Simulation summary

We ran DSH on CaAl2O4 [P21/m] and found that its theoretical widest DOS gap near the Fermi level E$_{F}$ is 8.756 eV and its theoretical gap between the highest occupied and lowest unoccupied levels is 8.756 eV.